Simulation summary

polar orthorhombic HfO₂ in Pca2₁, defect pair of a Mg atom occupying a Hf lattice site and a Sc atom occupying a Hf lattice site, charge 0, spin 1/2, about C1 symmetry, nucleus: O with 3 Hf at 2.05 to 2.26 Å, 2.48 Å from the atom with the most spin
functional: PBEsol on HSE06 geometries
remark: a lower, rearranged state exists; the electron may be partly the host's own; the sign means little, as η is near 1
quadrupolar coupling constant χ of oxygen-17: 2.12 MHz

InMe3 adsorbed on fluorinated wurtzite ZnO(0001), with 5.6 bridging F per nm², coverage 0.92 per nm², reacted: split into InC2H6 (on F) and CH3 (on Zn), 1 In-C bond opened
functional: HSE06-D3//r2SCAN+rVV10
remark: not checked against measurements; the slab has an unscreened polarization field; other products may be lower
reactive adsorption energy from the gas (negative if exothermic): -2.05 eV

additional He atom in a-Ti₄₂Si₈N₅₀, in one cell, at the most stable site, with nearby atoms Ti 2.34, N 2.52, N 2.80 Å away, without zero-point energy
functional: r2SCAN
remark: not checked against measurements; a cell of the glass isn't fully settled; a most stable site has a host atom moved to another place, and a lower one may have been missed; a learned potential made the glass
E_sol at the most favorable site per atom, from gaseous He: 0.47 eV

bare (100) face of MgO, F atom (bonded to Xe) of intact adsorbed XeF2, θ = 0.71 nm⁻²
functional: r2SCAN+rVV10
remark: at best metastable, as a reacted form is lower
interatomic distance between bonded F and Xe atoms: 1.99 Å
vertical offset Δz from the highest non-H atom of the pre-adsorption surface: 4.1 Å